Simulation summary

[DFT (r2SCAN)] Ba5ZnIn2 (Pbam), (010) surface, 21.2 Å film: work function = 2.06 eV
[vdW-DF2] Ta2BP (P63/mmc), (11-20) surface, 6.6 Å film (remark: doubtful: it includes the strain energy of another functional's geometry): surface energy = 2.65 J/m2
[DFT (r2SCAN)] Y3PdAl3Si2, (10-10)-oriented film, about 12 Å thick (on the ordered crystal's own axes), with Gd for the outermost Y: net magnetic moment = 0.79 μB/atom
[r2SCAN+SOC] distorted perovskite CaHfS3(100) slab, 10.4 Å film (remark: doubtful: it includes the strain energy of another functional's geometry): surface energy = 0.73 J/m2
[hybrid DFT (HSE06)] In7Sn3 (P63mc), Pb substituting for In (6-fold site), 1 in 28: substitution energy = -0.05 eV
[HISS] Zr4NiCu(100) slab (I422, tetragonal), 13.1 Å film (remark: doubtful: it includes the strain energy of another functional's geometry): surface energy = 1.89 J/m2
[vdW-DF2] HfZr3NbN5 (I4mm, tetragonal) (remark: doubtful): density of states within about 0.4 eV of the Fermi level = 0.364 states/eV per atom
[r2SCAN+D3(BJ)-ATM] LaCu3Ge2 (P63/mmc, hexagonal): density of states within about 0.4 eV of the Fermi level = 0.380 states/eV per atom